O-deficient site (V_O) with added F close to the a-HfO2/a-InGaZn4O7 interface, a-InGaZn4O7 side of interface 2, d = 0.1 Å | HSE06 (remark: one site in one model; a lower structure may be missing; not checked against measurements) | fluorine binding energy with respect to interstitial F 4.1 Å into amorphous HfO2 (positive = bound), Fermi level at the valence-band maximum of amorphous InGaZn4O7: -1.87 eV | F dissociation energy to interstitial F 4.1 Å into a-HfO2, E_F at mid-gap of a-InGaZn4O7: 0.61 eV | fluorine binding energy with respect to interstitial F 4.1 Å into amorphous HfO2 (positive = bound), Fermi level at the conduction-band minimum of amorphous InGaZn4O7: 1.20 eV